Calculations on the gas-phase reaction Ti(NMe2)3(OiPr) → Ti(NMe2)3 + OiPr with ωB97M-V//PBE0-D3(BJ) (remark: not checked against measurements; unsure, as CCSD(T) disagrees) yield an enthalpy of bond dissociation at 298 K of 431.5 kJ/mol, a Gibbs free energy of reaction at 298 K and 1 bar of 378 kJ/mol, a Gibbs free energy of reaction at 500 K and 1 bar of 339 kJ/mol and a Gibbs free energy of reaction at 700 K and 1 bar of 301 kJ/mol.
With ωB97M-V//PBE0-D3(BJ), we obtain for the gas-phase reaction Hf(allyl)(NMe2)3 → Hf(NMe2)3 + allyl (remark: not checked against measurements) an enthalpy of bond dissociation at 298 K of 292.5 kJ/mol, a Gibbs free energy of reaction at 298 K and 1 bar of 238 kJ/mol, a Gibbs free energy of reaction at 500 K and 1 bar of 201 kJ/mol and a Gibbs free energy of reaction at 700 K and 1 bar of 164 kJ/mol.
Calculations on the gas-phase reaction AsH2Me → AsH2 + Me with ωB97M(2)//PBE0-D3(BJ) yield an enthalpy of bond dissociation at 298 K of 269.5 kJ/mol.
With CCSD(T)//PBE0-D3(BJ), we obtain for the gas-phase reaction Zr(OH)(OMe)3 → Zr(OMe)3 + OH (remark: not checked against measurements) an enthalpy of bond dissociation at 298 K of 516.6 kJ/mol.
Calculations on the gas-phase reaction Mo(NtBu)2(OiPr)2 → Mo(NtBu)2(OiPr) + OiPr with r2SCAN-D4//PBE0-D3(BJ) (remark: not checked against measurements) yield an enthalpy of bond dissociation at 298 K of 383.7 kJ/mol.
Calculations on the gas-phase reaction Co(dmamp)2 → Co(dmamp) + dmamp (dmamp: 1-dimethylamino-2-methyl-2-propoxo) with r2SCAN-D4//PBE0-D3(BJ) (remark: not checked against measurements) yield an enthalpy of bond dissociation at 298 K of 464.7 kJ/mol.
Calculations on the gas-phase reaction V(NtBu)(OiPr)3 → V(NtBu)(OiPr)2 + OiPr with ωB97M-V//PBE0-D3(BJ) (remark: not checked against measurements) yield an enthalpy of bond dissociation at 298 K of 338.8 kJ/mol, a Gibbs free energy of reaction at 298 K and 1 bar of 275 kJ/mol, a Gibbs free energy of reaction at 500 K and 1 bar of 230 kJ/mol and a Gibbs free energy of reaction at 700 K and 1 bar of 185 kJ/mol.
Calculations on the gas-phase reaction Pt(allyl)2 → Pt(allyl) + allyl with ωB97M(2)//PBE0-D3(BJ) (remark: not checked against measurements) yield an enthalpy of bond dissociation at 298 K of 420.8 kJ/mol.
Calculations on the gas-phase reaction YCp2(OH) → YCp2 + OH with CCSD(T)//PBE0-D3(BJ) (remark: not checked against measurements; the program warned about an electronic state) yield an enthalpy of bond dissociation at 298 K of 530.4 kJ/mol.
With ωB97M-V//PBE0-D3(BJ), we obtain for the gas-phase reaction GaF(OH)2 → Ga(OH)2 + F (remark: not checked against measurements) an enthalpy of bond dissociation at 298 K of 515.9 kJ/mol, a Gibbs free energy of reaction at 298 K and 1 bar of 475 kJ/mol, a Gibbs free energy of reaction at 500 K and 1 bar of 447 kJ/mol and a Gibbs free energy of reaction at 700 K and 1 bar of 419 kJ/mol.
Calculations on the gas-phase reaction BBr3(NCMe) → BBr3 + MeCN (NCMe: acetonitrile) with r2SCAN-D4//PBE0-D3(BJ) (remark: this method missed its lab check) yield an enthalpy of bond dissociation at 298 K of 48.6 kJ/mol.
Calculations on the gas-phase reaction VMe4 → VMe3 + Me with ωB97M-V//PBE0-D3(BJ) yield an enthalpy of bond dissociation at 298 K of 211.1 kJ/mol, a Gibbs free energy of reaction at 298 K and 1 bar of 163 kJ/mol, a Gibbs free energy of reaction at 500 K and 1 bar of 131 kJ/mol and a Gibbs free energy of reaction at 700 K and 1 bar of 100 kJ/mol.
With PBE0-D3(BJ), we obtain for the gas-phase reaction In(tBu)3 → In(tBu)2 + tBu (remark: not checked against measurements) an enthalpy of bond dissociation at 298 K of 185.3 kJ/mol and a reaction entropy ΔS$_{r}$ (298 K, 1 bar) of 212 J/(mol K).
Calculations on the gas-phase reaction ScCp2(OSiMe3) → ScCp2 + OSiMe3 with ωB97M(2)//PBE0-D3(BJ) (remark: not checked against measurements) yield an enthalpy of bond dissociation at 298 K of 531.2 kJ/mol.
With PBE0-D3(BJ), we obtain for the gas-phase reaction SnF3(OH) → SnF3 + OH (remark: not checked against measurements) an enthalpy of bond dissociation at 298 K of 343.1 kJ/mol and a reaction entropy ΔS$_{r}$ (298 K, 1 bar) of 140 J/(mol K).
Calculations on the gas-phase reaction AlEt3(OMe2) → AlEt3 + Me2O with ωB97M-V//PBE0-D3(BJ) (remark: this method missed its lab check) yield an enthalpy of bond dissociation at 298 K of 85.7 kJ/mol, a Gibbs free energy of reaction at 298 K and 1 bar of 39 kJ/mol, a Gibbs free energy of reaction at 500 K and 1 bar of 6 kJ/mol and a Gibbs free energy of reaction at 700 K and 1 bar of -25 kJ/mol.
With r2SCAN-D4//PBE0-D3(BJ), we obtain for the gas-phase reaction BH2I → BHI + H (remark: not checked against measurements) an enthalpy of bond dissociation at 298 K of 411.6 kJ/mol.
Calculations on the gas-phase reaction MoPhF5 → MoF5 + Ph with r2SCAN-D4//PBE0-D3(BJ) (remark: not checked against measurements) yield an enthalpy of bond dissociation at 298 K of 161.2 kJ/mol.
Calculations on the gas-phase reaction LaPhCl2 → LaCl2 + Ph with PBE0-D3(BJ) (remark: not checked against measurements) yield an enthalpy of bond dissociation at 298 K of 321.0 kJ/mol and a reaction entropy ΔS$_{r}$ (298 K, 1 bar) of 164 J/(mol K).
Calculations on the gas-phase reaction Y(nPr)3 → Y(nPr)2 + nPr with r2SCAN-D4//PBE0-D3(BJ) (remark: not checked against measurements) yield an enthalpy of bond dissociation at 298 K of 254.8 kJ/mol.
Calculations on the gas-phase reaction Mo(EtCp)2H2 → Mo(EtCp)2H + H with PBE0-D3(BJ) (remark: not checked against measurements) yield an enthalpy of bond dissociation at 298 K of 268.4 kJ/mol and a reaction entropy ΔS$_{r}$ (298 K, 1 bar) of 124 J/(mol K).
Calculations on the gas-phase reaction LuH3 → LuH2 + H with ωB97M(2)//PBE0-D3(BJ) (remark: not checked against measurements) yield an enthalpy of bond dissociation at 298 K of 293.6 kJ/mol.
With ωB97M-V//PBE0-D3(BJ), we obtain for the gas-phase reaction AlBr3(CO) → AlBr3 + CO (remark: this method missed its lab check) an enthalpy of bond dissociation at 298 K of 41.7 kJ/mol, a Gibbs free energy of reaction at 298 K and 1 bar of 1 kJ/mol, a Gibbs free energy of reaction at 500 K and 1 bar of -29 kJ/mol and a Gibbs free energy of reaction at 700 K and 1 bar of -58 kJ/mol.
With PBE0-D3(BJ), we obtain for the gas-phase reaction Cd(NMe2)2 → Cd(NMe2) + NMe2 (remark: not checked against measurements) an enthalpy of bond dissociation at 298 K of 191.8 kJ/mol and a reaction entropy ΔS$_{r}$ (298 K, 1 bar) of 192 J/(mol K).